Computed values

According to hybrid DFT (HSE06), intermetallic WRu$_2$Zn (Fm$\bar{3}$m) has an energy of formation of -0.26 eV/atom.

According to SevenNet-0 (machine-learned potential), Ba2LaBiO6 (C2/m) has an energy of formation of -2.42 eV/atom.

According to AM05, HgMg2ZnTe4 (Pmm2) has an energy of formation of -0.54 eV/atom.

According to rSCAN, GeSnO3 (R3m) has an energy of formation of -1.48 eV/atom.

According to MS2, Al$_4$BGaP$_6$ (Cm) (remark: doubtful: it includes the strain energy of another functional's geometry) has an energy of formation of -0.54 eV/atom.

According to hybrid DFT (HSE06), AsIn$_6$N$_4$P (P3m1) has an energy of formation of 0.10 eV/atom.

At the hybrid DFT (HSE06) level, AlHgInSe$_2$Te$_2$ (C2) shows an energy of formation of -0.58 eV/atom.

According to SevenNet-0 (machine-learned potential), VCo3Se6 (R-3) has an energy of formation of -0.40 eV/atom.

According to DFT-PBEsol, Ge$_4$Nb$_2$Sb$_4$TaV (I4mm) has an energy of formation of -0.33 eV/atom.

According to optPBE-vdW, HfSn2Se6 (C2/m) has an energy of formation of -0.64 eV/atom.

According to hybrid DFT (HSE06), the magnesium platinum silicide MgPt$_2$Si$_2$ (Cmcm) (remark: doubtful: it includes the strain energy of another functional's geometry) has an energy of formation of -0.80 eV/atom.

Measurements on FeSi2 (Cmce) find a formation enthalpy of -81.2 kJ/mol (298 K). According to DFT (LDA), FeSi2 (Fm-3m) has an energy of formation of -0.42 eV/atom.

According to MS-PBEl, Rh3MnAs4 (Pm) (remark: doubtful) has an energy of formation of -0.49 eV/atom.

According to DFT (r2SCAN), the rhenium iron silicide ReFe$_2$Si$_3$ (Cmmm) (remark: doubtful) has an energy of formation of -0.09 eV/atom.

At the HSE06+D3(BJ) level, the tin titanium selenide SnTi$_2$Se$_6$ (C2/m) (remark: doubtful: it includes the strain energy of another functional's geometry) shows an energy of formation of -0.93 eV/atom.

At the optB88-vdW level, AsHgSb (C2/m) (remark: doubtful: it includes the strain energy of another functional's geometry) shows an energy of formation of 0.01 eV/atom.